- zirconium tin germanide (ZrSnGe) (space group Cmcm, no. 63): r²SCAN enthalpy of formation -0.49 eV/atom
- Nb₂O₄(SeO₃) (space group P2₁, no. 4), spin polarization neglected: r²SCAN+rVV10 enthalpy of formation -2.25 eV/atom
- Cu₂NbO₄F (space group P2₁/c, no. 14): r²SCAN enthalpy of formation -1.82 eV/atom
- tungsten zinc arsenide (WZn₃As₄) (space group P3m1, no. 156): r²SCAN+rVV10 enthalpy of formation 0.10 eV/atom
- barium zinc oxide (BaZn₄O₅) (space group I4̄, no. 82): r²SCAN enthalpy of formation -1.81 eV/atom
- MgBe₈C₃N₂ (space group I4̄m2, no. 119): r²SCAN+rVV10 enthalpy of formation -0.61 eV/atom
- intermetallic FeAl (space group P4/mmm, no. 123): r²SCAN enthalpy of formation -0.25 eV/atom; vs experimental value: FeAl (B2, Pm-3m): formation enthalpy = -50 kJ/mol
- Zn2CoF6 (space group Pbcn): r²SCAN+U enthalpy of formation -2.52 eV/atom
- platinum gallium tantalum telluride (PtGaTaTe₅) (space group Cm, no. 8): r²SCAN+rVV10 enthalpy of formation -0.38 eV/atom
- NiPd2O3 (space group C2/m): r²SCAN+U enthalpy of formation -0.73 eV/atom
- Cs2NaInCl6 (space group Fm-3m): HSEsol enthalpy of formation -1.83 eV/atom
- manganese nickel germanide (Mn₂NiGe₂) (space group P6̄m2, no. 187): r²SCAN enthalpy of formation -0.24 eV/atom
- CoSn (space group R-3m): r²SCAN enthalpy of formation 0.18 eV/atom; vs experimental value: CoSn (P6/mmm): formation enthalpy = -7 kcal/mol, or -0.152 eV/atom (298 K)
- Rb₂Li₅TlCo₆W₄O₂₂ (space group P3, no. 143): r²SCAN+U enthalpy of formation -1.89 eV/atom
- yttrium nickel sulfide (Y₂Ni₂S₅) (space group Cmc2₁, no. 36): r²SCAN enthalpy of formation -1.47 eV/atom
- manganese hafnium selenide (Mn₂HfSe₄) (space group P2₁/m, no. 11): r²SCAN+rVV10 enthalpy of formation -1.19 eV/atom